First-principles data

With LDA, we obtain for a freestanding sheet of CdCl2 [R-3m] (3 ML) an ionization energy of 8.1 eV.

Calculations on TiGeO4 [P-421m] with PBEsol yield a volume of 10 Å³/atom.